Simulation summary

[HSE06] UPt₄Ag (F4̄3m, no. 216) (remark: doubtful: the cells may be in different spin or electronic states, so their differences needn't come from the stated change): DOS within ~0.2 eV of EF = 0.589 states/eV per atom
[r2SCAN] LiNiC₂O₆ (R3̄, no. 148): DOS within ~0.2 eV of EF = 0.318 states/eV per atom, spin polarization near EF = 100 %, maximum local spin moment = 1.219 μB
[BEEF-vdW] Mn₂NiGe (P4/mmm, no. 123): DOS within ~0.2 eV of EF = 0.881 states/eV per atom, average vF = 2.082 10⁵ m/s, spin polarization near EF = 4.90 %, maximum local spin moment = 2.380 μB, E_MCA (positive: easy axis, negative: easy plane) = 0.153 meV per atom, E_MCA/V (easy axis positive) = 2.097 MJ/m³
[vdW-DF2] RuCo₈ (I4/mmm, no. 139): DOS within ~0.2 eV of EF = 1.548 states/eV per atom, spin polarization near EF = -35.54 %, maximum local spin moment = 1.566 μB